{"formula": "tetragonal beryllium copper chloride (BeCu2Cl4)", "sg": "#121", "xc": "DFT-PBEsol", "hole mass (harmonic mean over directions) [m_e]": 1.837, "shear modulus (Hill average) [GPa]": 13.67, "Young's modulus (Hill average) [GPa]": 36.07, "elastic constant C11 [GPa]": 43.16, "elastic constant C12 [GPa]": 21.63}
{"formula": "orthorhombic cesium potassium gallium chloride (CsKGaCl5)", "sg": "#44", "xc": "r2SCAN+D3(BJ)-ATM", "remark": "doubtful", "hole mass (harmonic mean over directions) [m_e]": 2.232}
{"formula": "trigonal ordered AlAs0.25P0.75", "sg": "#156", "xc": "DFT (LDA)", "hole mass (harmonic mean over directions) [m_e]": 0.361, "shear modulus (Hill average) [GPa]": 44.12, "Young's modulus (Hill average) [GPa]": 113.1, "elastic constant C11 [GPa]": 151.8, "elastic constant C12 [GPa]": 60.43}
{"formula": "trigonal InGeS3", "sg": "#162", "xc": "r2SCAN+D3(BJ)", "hole mass (harmonic mean over directions) [m_e]": 0.540}
{"formula": "YAgOS", "sg": "R-3m", "xc": "DFT (LDA)", "hole mass (harmonic mean over directions) [m_e]": 1.400}
{"formula": "rhombohedral indium aluminum nitride (In4Al3N7)", "sg": "#160", "xc": "SOGGA11", "hole mass (harmonic mean over directions) [m_e]": 0.447}
{"formula": "rhombohedral ordered Ga0.25Al0.75As0.75Sb0.25", "sg": "#160", "xc": "DFT-PBEsol", "hole mass (harmonic mean over directions) [m_e]": 0.159, "shear modulus (Hill average) [GPa]": 36.76, "Young's modulus (Hill average) [GPa]": 92.95, "elastic constant C11 [GPa]": 120.9, "elastic constant C12 [GPa]": 41.08, "elastic constant C13 [GPa]": 34.70}
{"formula": "trigonal indium bismuth chloride (InBiCl6)", "sg": "#149", "xc": "rVV10", "hole mass (harmonic mean over directions) [m_e]": 1.688, "shear modulus (Hill average) [GPa]": 5.31, "Young's modulus (Hill average) [GPa]": 13.97, "elastic constant C11 [GPa]": 27.94, "elastic constant C12 [GPa]": 14.08}